[HSE06+D3(BJ)] Te2Se [R3m, no. 160], biaxially strained by +2.4% in the (0001) plane, cell otherwise fixed: computed direct band gap = 0.912 eV
[MVS] In2GaAl2P5 [R3m, no. 160]: computed direct band gap = 2.173 eV